First-principles data

r2SCAN predicts that Cr3S4-type FeTi2S4 [C2/m, monoclinic] has a Vzz(Fe) of 11.5 ×10²¹ V/m², a Fe quadrupolar asymmetry parameter ηQ of 0.44, a Vzz(Ti) of -2.47 ×10²¹ V/m², a Ti quadrupolar asymmetry parameter ηQ of 0.03, an absolute value of the nuclear quadrupole coupling constant of titanium of 14.8 MHz and a highest zero-field quadrupole resonance frequency of the Ti nuclei of 3.16 MHz.

r2SCAN+rVV10 shifted to the HSE06 gap predicts that C11H16Cl2CuN4 [P-1, triclinic] has a long-wavelength refractive index of 1.73, an electronic part of the relative permittivity (εel) of 2.98, an index of refraction at 589 nm of 1.76, a birefringence in the long-wavelength limit of 0.165, a birefringence Δn at 589 nm of 0.180 and an Abbe coefficient of 29.

r2SCAN gives Au7GeBi2 [P-4m2] a ΔEf of 0.1 eV/atom.

r2SCAN shifted to the HSE06 gap predicts that SrRhH5 [Pbcm, orthorhombic] has a refractive index along the a axis at 589 nm of 2.46, a real part of the refractive index for E ∥ b at 589 nm of 2.40 and a refractive index along the c axis at 589 nm of 2.43.

r2SCAN predicts that Ba2ZnSn2 [C2/m, monoclinic] has a CIELAB lightness L* of 73, a redness (a*) of -1, a CIELAB b* of 1 and a colour coordinate C* (CIELAB) of 1.

r2SCAN+rVV10 gives NaEuHgSb [F-43m, cubic] an electron band mass of 0.22 m_e.

r2SCAN predicts that Hf2MoGa [P4/mmm, tetragonal] has a total DOS at the Fermi energy calculated with SOC of 0.53 per eV per atom.

r2SCAN gives CuCrHfSe4 [Imma, orthorhombic] an elastic modulus c11 of 133 GPa, an elastic modulus c12 of 44.7 GPa, an elastic modulus c13 of 55.7 GPa, an elastic modulus c22 of 124 GPa, an elastic modulus c23 of 61.7 GPa and an elastic modulus c33 of 108 GPa.

HSE06 gives CrTiSnO6 [P4_2nm, tetragonal] a calculated energy gap of 1.9 eV.

r2SCAN predicts that MnPt2Cu6 [C2/m, monoclinic] has a ρλ along the worst axis of 16.4 ×10⁻¹⁶ Ω m².

r2SCAN predicts that SrVHO2 [P4/mmm] has an ab-plane hole mass of 2.0 m_e and a hole eff. mass (c direction) of 5.6 m_e.

r2SCAN predicts that Au2AsP2 [C2/m, monoclinic] has an interband contribution to ε2 at 0.5 eV of 2.7, an interband contribution to ε2 at 0.75 eV of 3.0, an interband contribution to ε2 at 1 eV of 5.4, an interband contribution to ε2 at 1.25 eV of 9.9, an interband contribution to ε2 at 1.5 eV of 11 and an interband contribution to ε2 at 2 eV of 15.